Calculated properties

- Pd4 V3 (Cmmm, No. 65), Zn$_{Pd}$ (15-fold site), on 1 of 16 sublattice sites: PBEsol substitution energy E$_{sub}$ -0.40 eV
- Ga3AlAs4 (P21), Zn substituting for Ga (site 3 of 3), 1 in 12: MACE-MPA-0 (machine-learned potential) substitution energy E$_{sub}$ 0.39 eV
- Ca2Zn2In (P4/mbm), Mg substituting for In, 1 in 6: LDA (remark: doubtful: it includes the strain energy of another functional's geometry) substitution energy E$_{sub}$ 0.59 eV
- Ra2ScWO6 (Fm-3m), Nb substituting for W, 1 in 4: r²SCAN+SOC substitution energy E$_{sub}$ -2.72 eV